{"formula": "tetragonal Zr2SrBaO6", "sg": "No. 123", "case": "+1% biaxial strain in the (001) plane", "xc": "PET-OMAD-S (machine-learned potential)", "energy relative to the unstrained cell [meV/atom]": 3.064, "mean in-plane stress, positive in tension [GPa]": 3.355}